DFT results

MgRh$_4$Zr$_3$ (11-20) surface (R-3m), film thickness 11.4 Å
functional: vdW-DF-cx
remark: doubtful: it includes the strain energy of another functional's geometry
E$_{surf}$: 1.86 J/m²

Al$_5$CoHf (P4/mmm), neutral Al vacancy (V$_{\mathrm{Al}}$) (11-fold site), 28-atom cell, chemical potentials of the pure elements
functional: DFT-HSE06
remark: doubtful: it includes the strain energy of another functional's geometry
formation energy E$_f$: 2.02 eV

NaRhS2 (P-3m1), (11-20) surface, 10.8 Å film
functional: DFT-PBEsol
E$_{surf}$: 1.11 J/m²

Fe$_4$GaSc (F-43m), Hf at the Sc position (Hf$_{\mathrm{Sc}}$), 1/4 substitution
functional: DFT-PBEsol
substitution energy E$_{sub}$: -0.32 eV

AuSb$_3$Sn$_4$ (110) surface (Pmn2$_1$), film thickness 12.0 Å
functional: r²SCAN+SOC
remark: doubtful: it includes the strain energy of another functional's geometry
E$_{surf}$: 0.38 J/m²

Co$_2$Ni (110) surface (I4/mmm), film thickness 8.6 Å
functional: DFT-PBEsol
work function φ: 4.88 eV

BaGa$_3$, slab model of the (10-11) surface, ≈7-Å-thick layer
functional: DFT-r2SCAN
calculated band gap: 0.00 eV

BaLaSi$_2$ (P2$_1$/m)
functional: DFT-HSE06
electronic density of states near the Fermi level (within about 0.4 eV): 0.555 states/eV per atom

CoRu$_7$ (P-6m2)
functional: DFT-PBEsol
unit cell dimension a: 2.678 Å
c-axis length: 16.75 Å

AlAu$_3$Mn$_2$ (P4mm)
functional: DFT-r2SCAN
unit cell dimension a: 3.435 Å
c-axis length: 8.399 Å

HfVBr6 (P-31m)
functional: r²SCAN+D3(BJ)
maximum local spin moment: 2.552 Bohr magnetons

HfS$_6$TaZr (Cm)
functional: rev-vdW-DF2
electronic density of states near the Fermi level (within about 0.2 eV): 0.320 states/eV per atom

GaLa$_2$Pd (P4/mmm)
functional: DFT-PBEsol
B$_0$: 67 GPa

AgMnSe$_2$ (11-20) surface (R3m), film thickness 3.7 Å
functional: DFT-HSE06
remark: not the ground state
net spin moment: 1.00 Bohr magnetons per atom

B2 RuTi, Nb at the Ru position (Nb$_{\mathrm{Ru}}$), x_Nb = 6.25%
functional: optPBE-vdW
electronic density of states near the Fermi level (within about 0.4 eV): 0.438 states/eV per atom

N$_6$Nb$_2$Ti$_3$V (Pmm2), Bi at the Nb position (Bi$_{\mathrm{Nb}}$) (site 1 of 2), 1/8 substitution
functional: DFT-r2SCAN
substitution energy E$_{sub}$: 7.27 eV

Al$_5$As$_4$In$_2$P$_3$ (R3m), Te at the P position (Te$_{\mathrm{P}}$) (next to 4 Al), 1/9 substitution
functional: DFT-HSE06
remark: doubtful: it includes the strain energy of another functional's geometry
substitution energy E$_{sub}$: 1.47 eV

AsIn$_2$P (Pca2$_1$), neutral P vacancy (V$_{\mathrm{P}}$), 32-atom host supercell
functional: DFT-r2SCAN
calculated E$_{LUMO}$ − E$_{HOMO}$: 0.000 eV

KRuO3 (R-3)
functional: HISS
electronic density of states near the Fermi level (within about 0.4 eV): 0.269 states/eV per atom

AlIn$_3$Mn$_6$Sn$_2$Zr (P-6m2)
functional: PET-OMat-S (machine-learned potential)
B$_0$: 83 GPa

K2Na2HgAs2 (R-3m), (11-20) surface, 5.3 Å film
functional: DFT-PBEsol
IP: 2.98 eV

Cr$_3$KO$_8$ (P-1), neutral Cr vacancy (V$_{\mathrm{Cr}}$) (4-fold site), 36-atom cell, chemical potentials of the pure elements
functional: DFT-r2SCAN
formation energy E$_f$: 9.32 eV

Sc2Zr2SeS5 (Pm)
functional: DFT-r2SCAN
shear sound speed (polycrystalline): 3.200 km s⁻¹
Debye characteristic temperature from elastic data: 372.9 K

AuBiOSe (P2$_1$)
functional: DFT-HSE06
calculated largest energy gap near the Fermi level: 1.550 eV
calculated E$_{LUMO}$ − E$_{HOMO}$: 1.550 eV